Computed values

Q: What does the study of doping limits (r²SCAN, against HSE06's band edges) give for rhombohedral CdInAsS (R3m, rhombohedral)?
A: The n-type pinning energy below the CBM is -0.697 eV and the E_pin(p-type) − E_VBM is 0.07 eV.

Q: What does r²SCAN give for a (0001) slab of rhombohedral CaNi (R-3m, rhombohedral)?
A: The surface energy is 0.37 J/m2.